First-principles data

Formula; Symmetry; Case; measured; Functional; Remark; Result
Ta; Im-3m; neutral Ta vacancy, 32-atom cell, from the pure elements; Ta (bcc, Im-3m): vacancy formation energy = 2.8 eV; PET-OMat-S (machine-learned potential); -; formation energy E_f 2.62 eV
Ge1 Sb2 Se4; -; As incorporated on the Se sublattice (next to 3 Sb) in a sheet, +2.4% in-plane biaxial strain, 25% As doping; -; rev-vdW-DF2; doubtful; "net magnetic moment of the simulation cell (spin only) 0.208 μ_B; max. atomic spin moment ms 0.042 μ_B"
ScTaO4; I41md; -; -; RPBE; -; calculated energy gap 3.31 eV
Hf1 S3 Se1 Sn1; P3m1, trigonal; Cl incorporated on the S sublattice (site 2 of 3), 1-in-12 replacement; -; PBE+D3(BJ); -; ΔE_sub -0.06 eV
pyrite-type NiS2; -; -; -; DFT (r2SCAN); -; density of states within about 0.4 eV of the Fermi energy 0.718 states/eV per atom
4H diamond (C); P63/mmc; (0001) surface, 12.4 Å film, hydrogen-capped; -; DFT (r2SCAN); -; γ (relative to bulk and molecular H2) -1.012 J/m^2
C1 Hf2 N4 Ti3; R-3m, rhombohedral; B incorporated on the N sublattice (next to 3 Hf and 3 Ti), B doping level: 8.33%; -; DFT (r2SCAN); -; density of states within about 0.4 eV of the Fermi energy 0.314 states/eV per atom
AgTlTe; Pnma; (010) surface, 7.3 Å film; -; DFT (r2SCAN); -; "mean nearest-neighbor separation 2.907 Å; distance between the top and bottom atomic planes of the slab 5.254 Å; minimum distance between any two atoms 2.745 Å"
ordered NiGe0.5Si0.5; -; slab cut parallel to the (100) plane, thickness ≈ 9 Å; -; DFT-PBE; -; workfunction 4.67 eV
Be3 O4 Zn1; Amm2, orthorhombic; -; -; DFT (LDA); -; average electron effective mass 0.46 m_e
ordered In0.5GaAl0.5O3; Cm, monoclinic; -; -; LAK; doubtful; hole effective mass (harmonic mean over directions) 4.149 m_e
In3 O6 Sc1; R3, rhombohedral; -; -; MACE-MPA-0 (machine-learned potential); -; "Hill shear modulus 64.80 GPa; E_VRH 170.8 GPa; C11 265.7 GPa; C12 134.2 GPa; C13 103.5 GPa; C33 210.2 GPa"